compound; symmetry; case; method; result
hexagonal Rh₆BaSi₄; P6̄m2; substitutional tin impurity at the silicon site (9-fold site), 12.5% Sn doping; r²SCAN; DOS near EF (about ±0.4 eV) 0.340 states/eV per atom
trigonal HfB₂ (hafnium diboride); P3̄m1; substitutional erbium impurity at the hafnium site, on 1 of 18 sublattice sites; GGA-PBEsol; "DOS near EF (about ±0.4 eV) 0.143 states/eV per atom; spin polarisation near the Fermi level -50.24 %; net spin magnetisation per cell 2.687 μ_B; largest atomic spin magnetic moment 2.701 μ_B"
Ta3W3Mo2; Amm2; Ti substituting for Ta (next to 2 Mo, 2 Ta and 4 W), 1 in 12; HSE; DOS near EF (about ±0.4 eV) 0.568 states/eV per atom
tetragonal PdPtCo₂; P4/mmm; -; r²SCAN; "DOS near EF (about ±0.4 eV) 0.866 states/eV per atom; spin polarisation near the Fermi level -67.06 %; largest atomic spin magnetic moment 2.122 μ_B"